Computed values

DFT-PBE gives the (100) surface of Ta2Ga3 [P4/m] (9.6 Å film) a near-Fermi-level density of states (DOS, window half-width ≈ 0.2 eV) of 0.575 states/eV per atom. optB86b-vdW gives a 2D sheet of NiSe (nickel(II) selenide) [P4/nmm, No. 129] (2 layers) a calculated electronic band gap of 0.00 eV. rev-vdW-DF2 predicts that a 2D sheet of 3R-tantalum(IV) sulfide (4 layers) has a cleavage energy of 0.40 J m⁻². HSEsol predicts that the (001) surface of epsilon-FeSi [P213] (4.5 Å film) (remark: doubtful) has a valence band maximum below the vacuum level of 4.91 eV.